DFT results

AsCl3Cs4 (#4)
functional: r2SCAN+rVV10
net magnetization: 0.00 μ_B/atom

HgIn2SnS6 (I41/amd)
functional: r2SCAN meta-GGA
net magnetization: 0.00 μ_B/atom

N5TaTiWZr (#160)
functional: r2SCAN meta-GGA
net magnetization: 0.00 μ_B/atom

Rb2GeBr4 (P-1)
functional: r2SCAN meta-GGA
net magnetization: 0.00 μ_B/atom

CoHfO6Sc2 (#73)
functional: r2SCAN+U+rVV10
remark: the magnetic order is undecided
net magnetization: 0.00 μ_B/atom

InSnTe2 (#166)
functional: r2SCAN+rVV10
net magnetization: 0.00 μ_B/atom

NO2SmZr (#31)
functional: r2SCAN meta-GGA
remark: 4f moments left out
net magnetization: 0.00 μ_B/atom

Ca4Lu2O7 (#63)
functional: r2SCAN meta-GGA
net magnetization: 0.00 μ_B/atom

GeHf2SiZn2 (#12)
functional: r2SCAN meta-GGA
net magnetization: 0.00 μ_B/atom

Bi2NiO6 (P321)
functional: r2SCAN+U
net magnetization: 0.00 μ_B/atom

BiGaS3 (#164)
functional: r2SCAN+rVV10
net magnetization: 0.00 μ_B/atom

As2HfNi4 (#136)
functional: r2SCAN meta-GGA
net magnetization: 0.00 μ_B/atom